Simulation summary

ScGaO$_3$ [No. 12] (temperature: 300) was studied in hybrid DFT (HSE06), where its HSE06 lattice thermal conductivity κ$_{lat}$ in the c direction at 300 K from the phonon Boltzmann equation equals 18.73 W m-1 K-1.
Within DFT (r2SCAN), WRh3 [P63/mmc] is found to have a compression modulus of 312 GPa.
Within DFT (r2SCAN), ThMgCd$_4$ [No. 191] is found to have a density of 8.16 g/cm³, an energy above the convex hull of competing phases of -4 meV/atom, a crystal binding energy relative to isolated atoms of 2.16 eV atom⁻¹ and a DOS at the Fermi level of 0.45 per eV per atom.
Within DFT (r2SCAN), NaS2 [I-42d] is found to have a shear modulus of 10 GPa and an elastic modulus of 25 GPa.
lithium metathioborate (LiBS$_2$) [No. 122] was studied in DFT (r2SCAN), where its compression modulus equals 74 GPa.
Y$_2$PPo [No. 141] was studied in DFT (r2SCAN), where its density equals 6.34 g/cm³, its energy above the convex hull of competing phases equals 139 meV/atom and its DOS at the Fermi level equals 0.39 per eV per atom.
SrZn$_2$O$_3$ [No. 36] was studied in r²SCAN, at 300 K with vibrations, where its r2SCAN volume at 300 K including vibrational effects equals 14.28 Å^3/atom.
Within time-dependent r²SCAN, La$_3$Al$_5$O$_{12}$ garnet is found to have a position of the main maximum of −Im(1/ε) in TD-DFT of 30.2 eV.